Calculations on NaB2F7 (Cc) with PBE yield an enthalpy of formation of -2.9 eV/atom. Calculations on Nb2B3 (Cmcm) with PBE yield a calculated density of 7.15 g/cm3, an energy above the lowest-energy combination of other phases of -7 meV/atom, an atomisation energy per atom of 7.33 eV/atom and a D(EF) of 0.28 per eV per atom. Calculations on pararammelsbergite (NiAs2) with r2SCAN yield a magnetic moment of 0.0 μ_B/atom. Calculations on K3Mg2PCl4 (R-3m) with r²SCAN+rVV10 yield a calculated band gap of 3.0 eV. Calculations on MnF4 (I41md) with r²SCANh yield a maximum atomic magnetic moment μ_max of 2.36 Bohr magnetons, a magnetization of 0.62 T and a ferromagnetic stabilization energy relative to the lowest competing magnetic order of 1 meV per magnetic atom. With r²SCAN+rVV10, we obtain for Ba2Cd3Al (Pmc21) a volume of 30 Å^3/atom. Calculations on YCoSi (P4/nmm) (no spin) with r2SCAN yield a volume of 18 Å^3/atom. Calculations on BiTeBr (P3m1) with r²SCAN with spin-orbit coupling yield a r2SCAN spin splitting at the valence band maximum of 161 meV, a Rashba parameter at the VBM (r2SCAN) of 2.06 eV Å, a r²SCAN VB-edge uniaxial spin fraction of 50 %, a r²SCAN-calculated overall uniaxial share of spin polarisation at the valence band edge of 50 % and a CBM spin splitting (r2SCAN) of 129 meV.